First-principles data

We ran rev-vdW-DF2//r2SCAN+rVV10 on the reaction Si2H5* → SiH(SiH3)* + H* (decomposition of an adsorbed fragment; the group's H moves to a surface Si atom that is two bonds from its site, and its Si atom bonds to a surface Si atom that is two bonds from its site) at the two atoms of one dimer (Si-Si2H5 and Si-H) on (001)-(2×1) surface of Si, clean away from the reaction site (2.36 nm² slab cell) (remark: not checked against measurements; a bare dimer is flat rather than buckled in some state; other bonds change too) and found that its ΔrE is -0.33 eV.
We ran r2SCAN+rVV10 on the reaction C4H12NOSi* + H2O → C4H13NOSi + OH* at a full inhibitor layer of bis(dimethylamino)dimethylsilane (bound by SiMe2(NMe2)2 + H* → SiC4H12N* + C2H7N; 2.0 per nm²) on a-TiO2 with an OH site density of 4.1 sites/nm² (lateral cell area: 1.46 nm²) (remark: this method missed its lab check on layers' densities and losses; one patch of a glass that a learned potential made) and found that its energy change of reaction from isolated reactants to adsorbed products is -0.59 eV, its reaction energy from the separated reactants to the separated products is 1.06 eV and its gaseous product desorption energy is 1.65 eV.
When the reaction SiCH3* → CH3* + Si* on Si-terminated TaSi2(10-12) is calculated with rev-vdW-DF2 (remark: not checked against measurements), the reaction energy for separately adsorbed reactants and products is 0.25 eV.
When the reaction CH3NCH* → CH3N* + CH* on Al/Co-terminated CoAl(110) is calculated with RPBE//rev-vdW-DF2 (remark: not checked against measurements), the reaction energy for separately adsorbed reactants and products is -0.12 eV.
When the reaction O-H* + AlCl3 → O-AlCl2* + HCl (first ligand exchange) on amorphous HfO2 with 6.7 OH per nm² (1.19 nm² cell) is calculated with rev-vdW-DF2//r2SCAN+rVV10 (remark: not checked against measurements; one patch of a glass that a learned potential made), the reaction energy from separated reactants to separated products is -1.48 eV, the best-site reaction energy including product desorption, from separated reactants to separated products (best of the sites found) is -1.75 eV, the E_rxn with the gaseous product still adsorbed, relative to the separated reactants is -1.94 eV and the ΔE_des of the gaseous product is 0.46 eV.
When the reaction NH3* + F* → NH2* + HF* on Mo/N-terminated β-Mo2N(001) is calculated with optB88-vdW//rev-vdW-DF2 (remark: not checked against measurements; the program warned about an electronic state), the reaction energy for separately adsorbed reactants and products is 1.24 eV.
We ran RPBE//rev-vdW-DF2 on the reaction AlH(CH3)2F* + RuF4* → Al(CH3)2F* + RuHF4* on Al-terminated RuAl(100) (remark: this method puts whole depositions too far uphill) and found that its reaction energy for separately adsorbed reactants and products is 0.45 eV.
When the reaction O-H* + O-Mg(C5H5)* → (O)2Mg* + CpH (later ligand exchange; following O-H* + MgCp2 → O-Mg(C5H5)* + CpH; the grafted Mg is bonded to one O and one OH of the surface) on amorphous SiO2 surface bearing 4.1 OH groups per nm² (1.45 nm² slab cell) is calculated with ωB97M-V//r2SCAN+rVV10 (remark: not checked against measurements; one patch of a glass that a learned potential made), the ΔE to the non-interacting products (reaction energy) is 1.49 eV, the ΔEr at the best site identified, products at infinite separation is 1.38 eV, the ΔE_rxn (adsorbed products, before desorption) is 0.09 eV and the ΔE_des of the gaseous product is 1.40 eV.